Calculated properties

Q: What does LAK give for a tin-on-titanium substitution in rhombohedral VTiCN (R3m) (14.3% Sn substitution)?
A: The density of states within about 0.4 eV of the Fermi energy is 0.423 states/eV per atom.

Q: What does PBEsol give for tetragonal Ta2Co (I4/mcm)?
A: The density of states within about 0.4 eV of the Fermi energy is 0.943 states/eV per atom.

Task: estimate the r2SCAN result for Sb substituting for Ge (site 1 of 4) in PbSi4CGe4 (Imm2) (25% Sb) (remark: doubtful).
Answer: density of states within about 0.4 eV of the Fermi energy 0.199 states/eV per atom

Task: estimate the PBE result for a neutral single vacancy in fcc cobalt (calculated in a cell of 27 atoms).
Answer: density of states within about 0.4 eV of the Fermi energy 1.157 states/eV per atom, spin polarisation in the vicinity of the Fermi level -59.85 %, cell spin magnetic moment 41.59 μ_B and largest single-site spin moment (m_max) 1.677 μ_B

Task: estimate the r2SCAN result for a tungsten-on-molybdenum substitution (site 1 of 3) in trigonal TiMo3CN3 (P3m1) (16.7% W substitution).
Answer: density of states within about 0.4 eV of the Fermi energy 0.477 states/eV per atom

Q: What does PBEsol give for a neutral N vacancy in In2AlNAs2 (Imm2) (30-atom cell)?
A: The density of states within about 0.4 eV of the Fermi energy is 0.187 states/eV per atom.

Task: estimate the revTPSS result for monoclinic HfZr (C2/m).
Answer: density of states within about 0.4 eV of the Fermi energy 0.998 states/eV per atom

Task: estimate the r2SCAN+D4 result for a cadmium-on-mercury substitution (1-fold site) in trigonal Hg2Ga2Se3Te (P3m1) (25% Cd substitution).
Answer: density of states within about 0.4 eV of the Fermi energy 0.425 states/eV per atom

Q: What does PBEsol give for a neutral niobium antisite on the tantalum site in tetragonal TaNbRu6 (P4/mmm) (calculated in a cell of 32 atoms)?
A: The density of states within about 0.4 eV of the Fermi energy is 1.071 states/eV per atom.

Task: estimate the rSCAN result for a fluorine-on-oxygen substitution in rutile-type iridium oxide (substituted fraction x = 1/16).
Answer: density of states within about 0.4 eV of the Fermi energy 0.464 states/eV per atom

Q: What does r2SCAN give for T2-V5B2Si?
A: The density of states within about 0.4 eV of the Fermi energy is 0.400 states/eV per atom.

Q: What does r2SCAN give for an aluminum-on-germanium substitution (10-fold site) in orthorhombic MoGeSi (Pmn2_1) (12.5% Al substitution)?
A: The density of states within about 0.4 eV of the Fermi energy is 0.167 states/eV per atom.

Task: estimate the PBE result for an oxygen-on-nitrogen substitution (next to 2 Hf, 2 Ti and 2 Zr) in tetragonal Hf2ZrTiN4 (I4/mmm) (substituted fraction x = 1/16).
Answer: density of states within about 0.4 eV of the Fermi energy 0.370 states/eV per atom

Q: What does PBEsol give for a carbon-on-nitrogen substitution (next to 4 Nb and 2 Ta) in orthorhombic TaNbN2 (Pmm2) (substituted fraction x = 1/16) (remark: doubtful: the average over energy may be far from the value at the Fermi level itself, and can even change the other way)?
A: The density of states within about 0.4 eV of the Fermi energy is 0.173 states/eV per atom.

Task: estimate the PBE result for a mercury-on-indium substitution in rhombohedral InGaNAs (R3m) (substituted fraction x = 1/7).
Answer: density of states within about 0.4 eV of the Fermi energy 0.131 states/eV per atom

Task: estimate the r2SCAN result for tetragonal WSi2 (I4/mmm).
Answer: density of states within about 0.4 eV of the Fermi energy 0.099 states/eV per atom